Computed values

| compound | symmetry | case | method | remark | result |
|---|---|---|---|---|---|
| ordered Mg0.5Cd0.5S0.5Se0.5 | P3m1 | neutral antisite Mg on the Cd sublattice, vs. pure elements, 36 atoms/cell | r2SCAN+rVV10 | doubtful: it includes the strain energy of another functional's geometry | E_form -1.56 eV |
| WRuO4 | Cmmm | (010) face, slab thickness = 13.7 Å | vdW-DF-C09 | doubtful: it includes the strain energy of another functional's geometry | surface energy γ 1.48 J m⁻² |
| AlCdZr2Ni4In2 | Amm2 | - | DFT (PBEsol) | - | maximum phonon frequency at Γ (simulation cell) 255.1 cm^-1 |
| Al6In2Te2Se3S3 | P3m1 | - | DFT-LDA | - | excess enthalpy over a mechanical mixture of P3m1 In8Te2Se3S3 and P3m1 Al8Te2Se3S3 19.62 meV/atom |
| VMoAs2 | P-3m1 | (10-10) face, slab thickness = 5.7 Å | PET-OMat-S (machine-learned potential) | - | surface energy γ 0.91 J m⁻² |
| Sc2S2Se | I-4m2 | (100) surface, 7.6 Å film | HSE06+D3(BJ) | - | calculated Eg^dir 1.334 eV |
| ordered Cd0.25Zn0.75Te | P3m1 | neutral Zn vacancy (site 2 of 3), supercell size: 32 atoms | DFT (PBEsol) | doubtful | M_tot per cell 0.130 Bohr magnetons; largest single-site spin moment (m_max) 0.017 Bohr magnetons |
| Be24HfMn | C2/m | neutral antisite Hf on the Be sublattice (site 6 of 10), supercell size: 26 atoms | AM05 | - | density of states within about 0.4 eV of the Fermi energy 0.217 states/eV per atom; near-EF spin polarization 0.27 %; M_tot per cell 1.494 Bohr magnetons; largest single-site spin moment (m_max) 1.612 Bohr magnetons |
| Sn2PbO4 | P42/mbc | - | r2SCAN meta-GGA | - | formation energy per atom -1.19 eV per atom |
| ordered MoSe1.75Te0.25 | P3m1 | neutral Se vacancy (site 3 of 7), supercell size: 48 atoms | PBE+D3(BJ) | - | average outward breathing displacement of the defect's nearest neighbours -0.043 Å; max. displacement of host atoms 0.049 Å |
| ordered NiGe0.25Si0.75 | Pm | Mn atom occupying a Ni lattice site (site 3 of 4), substituted fraction x = 1/16 | DFT (PBEsol) | - | lattice parameter a 5.216 Å; b-axis length 3.288 Å; c 5.671 Å; average distance from the dopant site to its 10 nearest neighbors 2.481 Å; ΔV/V (per-atom volumes) 0.257 % |
| CoNi2S4 | I41/amd | neutral Co self-interstitial, supercell size: 28 atoms | DFT (PBEsol) | - | max. displacement of host atoms 0.278 Å |
| InPbTe2 | R-3m | (11-20) face, slab thickness = 9.0 Å | DFT (PBE) | - | calculated bandgap 0.00 eV |
| θ-TaN | P-6m2 | neutral H interstitial, 36-atom supercell, Ta-rich conditions | PET-OMat-S (machine-learned potential) | - | E_form 1.04 eV |
| La2ScS3 | Immm | - | DFT (PBEsol) | - | density of states within about 0.4 eV of the Fermi energy 0.554 states/eV per atom; direction-averaged ωp 5.422 eV; ρ × λ (directional average) 11.36 10⁻¹⁶ Ω m²; excess enthalpy over a mechanical mixture of Fm-3m LaS and Fm-3m ScS 73.92 meV/atom |
| zinc-blende Si0.5Ge0.5 | - | neutral Ge vacancy, 32-atom supercell, Ge-rich conditions | DFT-LDA | doubtful: it includes the strain energy of another functional's geometry | E_form 4.03 eV |